Computed values

| formula | symmetry | functional | interband ε_2 averaged over 800–2500 nm |
|---|---|---|---|
| orthorhombic Ga2ZnBa2 | Immm, orthorhombic | r2SCAN | 18 |